Calculations on TiNbRu2 (space group Fm-3m) with SevenNet-0 (machine-learned potential) yield a lowest Γ-point phonon frequency excluding acoustic modes (imaginary reported as negative) of 55.21 cm^-1.